DFT results

At the r²SCAN on PBEsol geometries level, randomly placed interstitial O atoms in Ni2Al3 [P-3m1] (12.0 per 100 lattice sites, begun near sites of Ni, with those atoms pushed between the sites instead) (remark: not fully relaxed) shows a ΔE per interstitial, started instead from the MLIP-selected site of 0.80 eV and a ΔE/interstitial, DFT-search starting site minus original starting site of 0.58 eV.